Computed values

| compound | symmetry | functional | result |
|---|---|---|---|
| rhombohedral K2PtNp3O12 | R-3m | r2SCAN+U | field gradient Vzz (K) -0.057 ×10²¹ V/m²; field gradient's asymmetry (K) 0.02; quadrupole coupling size (K) 0.083 MHz; highest NQR line (K) 0.041 MHz |
| MgV2Pd9 | P4/mmm | r2SCAN | field gradient Vzz (Mg) 0.28 ×10²¹ V/m²; field gradient's asymmetry (Mg) 0.00; quadrupole coupling size (Mg) 1.34 MHz; highest NQR line (Mg) 0.403 MHz; field gradient Vzz (V) -1.34 ×10²¹ V/m²; field gradient's asymmetry (V) 0.00 |